According to PET-OMAD-S (machine-learned potential), Hf1 S5 Se3 Sn2 Ti1 (Pm, no. 6) (remark: doubtful: it includes the strain energy of another functional's geometry) has a ΔH_mix relative to Ti2Sn2S5Se3 (Pm) and Hf2Sn2S5Se3 (Pm) of -2.493 meV atom⁻¹.